First-principles data

Crystal  Method  Remark  Thermochemical threshold at 0 K [eV]
the gas-phase dissociative ionization e⁻ + WOCl4(OMe2) → WCl4(OMe2)⁺ + O + 2 e⁻  B2GP-PLYP-D3(BJ)//ωB97X-D3(BJ)  not checked against measurements  13.59
gas-phase dissociative ionization e⁻ + ZrCl2(OiPr) → ZrCl2 + OiPr⁺ (rearranged) + 2 e⁻  ωB97M-V//ωB97X-D3(BJ)  not checked against measurements  10.90
electron-impact dissociative attachment of SrH2 gas forming SrH and H⁻  r²SCAN-D4//ωB97X-D3(BJ)  not checked against measurements  1.67
the gas-phase dissociative ionization e⁻ + Si(nPr)Cl → SiCl + nPr⁺ (rearranged) + 2 e⁻  r²SCAN-D4//ωB97X-D3(BJ)  not checked against measurements  9.95
H⁻ formation via the gas-phase ion-pair process LiH + e → H⁻ + Li⁺ + e  r²SCAN-D4//ωB97X-D3(BJ)  not checked against measurements  6.99
electron ionization of gaseous Bi(NH2)3 with neutral loss of Bi(NH2)2 to leave NH2⁺ and 2 free electrons  CCSD(T)//ωB97X-D3(BJ)  not checked against measurements  13.63
the gas-phase dissociative electron attachment e⁻ + PH(NMe2) → PH + NMe2⁻  ωB97M-V//ωB97X-D3(BJ)  not checked against measurements  2.53
the gas-phase dissociative electron attachment e⁻ + VOBr3 → VBr3 + O⁻  r²SCAN-D4//ωB97X-D3(BJ)  not checked against measurements; the double hybrid and the other functionals disagree  4.67
the gas-phase ion-pair formation e⁻ + AlMe2(CH2Ph) → AlMe2⁺ + CH2Ph⁻ + e⁻  PBE0-D3(BJ)//ωB97X-D3(BJ)  not checked against measurements  8.27
gas-phase ion-pair formation e⁻ + AsHMe2 → AsMe2⁺ + H⁻ + e⁻  PBE0-D3(BJ)//ωB97X-D3(BJ)  not checked against measurements  10.23
the gas-phase dissociative ionization e⁻ + Cu(allyl) → Cu + allyl⁺ + 2 e⁻  B2GP-PLYP-D3(BJ)//ωB97X-D3(BJ)  not checked against measurements  9.82
the gas-phase ion-pair formation e⁻ + CH3 → CH2⁺ + H⁻ + e⁻  r²SCAN-D4//ωB97X-D3(BJ)  not checked against measurements  14.55
gas-phase ion-pair formation e⁻ + Ti(allyl)Cl3 → TiCl3⁻ + allyl⁺ + e⁻  B2GP-PLYP-D3(BJ)//ωB97X-D3(BJ)  not checked against measurements  8.01
gas-phase dissociative ionization e⁻ + AlPhCl2 → AlPhCl⁺ + Cl + 2 e⁻  B2GP-PLYP-D3(BJ)//ωB97X-D3(BJ)  not checked against measurements  11.83
gas-phase ion-pair formation e⁻ + AsCl2(SMe) → AsCl(SMe)⁺ + Cl⁻ + e⁻  r²SCAN-D4//ωB97X-D3(BJ)  not checked against measurements  7.19
gas-phase dissociative ionization e⁻ + AlMe2(NMe3) → AlMe2⁺ + NMe3 + 2 e⁻  B2GP-PLYP-D3(BJ)//ωB97X-D3(BJ)  not checked against measurements  7.11
electron-impact dissociative attachment of TaCl4(O2CH) gas forming TaCl3(O2CH) and Cl⁻  ωB97M-V//ωB97X-D3(BJ)  not checked against measurements  0.16
gas-phase dissociative electron attachment e⁻ + Si(NMe2)3(NEtMe) → Si(NMe2)3 + NEtMe⁻  r²SCAN-D4//ωB97X-D3(BJ)  not checked against measurements  3.29
the gas-phase dissociative electron attachment e⁻ + POCl → PO⁻ + Cl  ωB97M-V//ωB97X-D3(BJ)  not checked against measurements  2.78
gas-phase dissociative ionization e⁻ + GaH2Me → GaHMe + H⁺ + 2 e⁻  PBE0-D3(BJ)//ωB97X-D3(BJ)  not checked against measurements  16.92
gas-phase dissociative electron attachment e⁻ + Si(nPr)Cl2 → SiCl2 + nPr⁻  ωB97M-V//ωB97X-D3(BJ)  not checked against measurements  1.85
gas-phase dissociative ionization e⁻ + TiCp → Ti⁺ + Cp + 2 e⁻  CCSD(T)//ωB97X-D3(BJ)  not checked against measurements; a ground state's spin is unsure  10.68
gas-phase ion-pair formation e⁻ + SiMe(OEt) → SiMe⁺ + OEt⁻ + e⁻  r²SCAN-D4//ωB97X-D3(BJ)  not checked against measurements  10.12
electron ionization of gaseous GaH2(NH2) with neutral loss of GaH2 to leave NH2⁺ and 2 free electrons  CCSD(T)//ωB97X-D3(BJ)  not checked against measurements  15.17